Simulation summary

Formula	Space group	Case	Theory	Remark	Result
Pt	Cmcm	-	DFT (PBEsol)	-	DOS within ~0.2 eV of EF 1.782 states/eV per atom; average vF 3.932 10⁵ m/s
Ta4C3Si	Pmm2	on the lattice of Mo4C3Si	r2SCAN meta-GGA	-	DOS within ~0.2 eV of EF 0.604 states/eV per atom
Ta2WCN2	Pm	-	AM05	-	DOS within ~0.2 eV of EF 0.148 states/eV per atom
MoIrNiZn	I-4m2	-	HSE06 hybrid DFT	-	DOS within ~0.2 eV of EF 0.536 states/eV per atom; average vF 3.858 10⁵ m/s
Ba2LiAuAs2	P-6m2	(10-10)-plane biaxial strain: +2%	r2SCAN meta-GGA	-	DOS within ~0.2 eV of EF 0.021 states/eV per atom; strain energy Es 6.237 meV atom⁻¹; mean in-plane stress (negative in compression) 1.780 GPa
PdNi2AgSn2	Cmmm	(100)-plane biaxial strain: +2.4%	AM05	-	DOS within ~0.2 eV of EF 0.501 states/eV per atom; strain energy Es 9.468 meV atom⁻¹; mean in-plane stress (negative in compression) 3.777 GPa
Ta4NbMoC3	P3m1	-	HSE06 hybrid DFT	doubtful: the k-mesh, or the interpolation on it, may be too coarse	DOS within ~0.2 eV of EF 0.260 states/eV per atom
SrRuCuSi2	I-4m2	-	DFT (PBEsol)	-	DOS within ~0.2 eV of EF 0.599 states/eV per atom; ħω_p (directional average) 4.201 eV; basal-plane Drude plasma energy ħω_p 4.505 eV; intraband plasma frequency ωp (E ∥ c) 3.513 eV; direction-averaged resistivity scaling figure of merit (ρ0λ) 12.83 10⁻¹⁶ Ω m²; basal-plane resistivity scaling figure of merit (ρ0λ) 10.97 10⁻¹⁶ Ω m²
CaCu2GeSi	I4mm	-	DFT-LDA	-	DOS within ~0.2 eV of EF 0.294 states/eV per atom
ScSi2	I4_1/amd	-	DFT (PBEsol)	-	DOS within ~0.2 eV of EF 0.401 states/eV per atom; ħω_p (directional average) 4.865 eV; basal-plane Drude plasma energy ħω_p 3.892 eV; intraband plasma frequency ωp (E ∥ c) 6.381 eV; direction-averaged resistivity scaling figure of merit (ρ0λ) 13.84 10⁻¹⁶ Ω m²; basal-plane resistivity scaling figure of merit (ρ0λ) 19.39 10⁻¹⁶ Ω m²
As2Te2Se	Immm	-	vdW-DF-cx	-	DOS within ~0.2 eV of EF 0.438 states/eV per atom
damiaoite (PtIn2)	-	-	SOGGA	-	DOS within ~0.2 eV of EF 0.372 states/eV per atom; average vF 11.55 10⁵ m/s